With PBEsol, we obtain for CdZnW₂O₈ [P2] (-3% biaxial strain in the (010) plane) a computed bandgap energy of 2.71 eV.
Calculations on GaAlPAs [Pmm2] with WC yield a computed bandgap energy of 1.12 eV.